Computed values

When a substrate-free film comprising 5 (111) cation planes of the cubic ZrO₂ crystal (P4̄3m) (HF coverage of 1 per 45 Å² on each side) is calculated with r2SCAN+rVV10 (remark: not checked against measurements; the film left that phase as it relaxed, and what it became depends on the search), the mean d(cation–F) for 1-coordinate F at the surface is 1.95 angstrom, the average Bader charge of surface F bonded to 1 cation is -0.73 e, the average surface M–O_3c bond length is 2.16 angstrom, the avg. Bader charge of surface O (CN = 3) is -1.32 e, the average surface M–O_4c bond length is 2.23 angstrom and the avg. Bader charge of surface O (CN = 4) is -1.34 e.

We ran r2SCAN+rVV10 on a polar o-phase (Pca21) Hf₀.₅Zr₀.₅O₂ (111) film with 5 layers of metal ions and vacuum on both sides (polar c axis, layer-by-layer Hf/Zr ordering, 4 adsorbed HF per face per 45 Å² surface unit cell) (remark: not checked against measurements) and found that its mean bond length of F bound to 1 cation (at the polarization's negative face) is 1.96 Å, its mean Bader charge of F bound to 1 cation (at the polarization's negative face) is -0.73 e, its avg. F bond length (F CN = 2, negative polar face) is 2.12 angstrom, its mean atoms-in-molecules (AIM) charge per F atom bonded to 2 cations at the negative (P−) polar face is -0.76 e, its avg. O bond length (O CN = 3, negative polar face) is 2.10 angstrom and its mean atoms-in-molecules (AIM) charge per O atom bonded to 3 cations at the negative (P−) polar face is -1.31 e.

We ran r2SCAN+rVV10 on a free-standing α-Al₂O₃(101̄0) thin film (corundum, R3̄c, 12 cation layers) (indices w.r.t. 4.8×4.8×13.0 Å cell, O swapped for 2 F on both sides, 2× per side per 62 Å²) (remark: not checked against measurements) and found that its mean bond length of F bound to 1 cation (at the face with the higher vacuum level) is 1.69 Å, its mean Bader charge of F bound to 1 cation (at the face with the higher vacuum level) is -0.86 e, its mean cation–F bond length for 2-coordinate F on the higher-vacuum-level side is 1.84 angstrom, its average partial charge (Bader) of F with cation coordination number 2 at the higher-vacuum-level termination is -0.88 e, its mean cation–O bond length for 2-coordinate O on the higher-vacuum-level side is 1.73 angstrom and its average partial charge (Bader) of O with cation coordination number 2 at the higher-vacuum-level termination is -1.62 e.

We ran r2SCAN+rVV10 on the 6-cation-layer brookite TiO₂(001) slab in vacuum (indices w.r.t. 9.2×5.4×5.1 Å cell, O swapped for 2 F on both sides, 2× per side per 50 Å²) (remark: not checked against measurements) and found that its mean bond length of F bound to 1 cation (at the face with the higher vacuum level) is 1.76 Å, its mean Bader charge of F bound to 1 cation (at the face with the higher vacuum level) is -0.60 e, its mean cation–F bond length for 2-coordinate F on the higher-vacuum-level side is 2.00 angstrom, its average partial charge (Bader) of F with cation coordination number 2 at the higher-vacuum-level termination is -0.74 e, its mean cation–O bond length for 2-coordinate O on the higher-vacuum-level side is 1.81 angstrom and its average partial charge (Bader) of O with cation coordination number 2 at the higher-vacuum-level termination is -1.05 e.

We ran r2SCAN+rVV10 on a polar o-phase (Pca21) HfO₂ (101) film with 8 layers of metal ions and vacuum on both sides (polar axis: c, positive face: 1 × (O → N) per cell, negative face: 1 × (O → F) per cell, cell area: 36 Å²) (remark: not checked against measurements) and found that its mean bond length of F bound to 1 cation (at the polarization's negative face) is 1.91 Å, its mean Bader charge of F bound to 1 cation (at the polarization's negative face) is -0.70 e, its avg. O bond length (O CN = 3, negative polar face) is 2.11 angstrom and its mean atoms-in-molecules (AIM) charge per O atom bonded to 3 cations at the negative (P−) polar face is -1.31 e.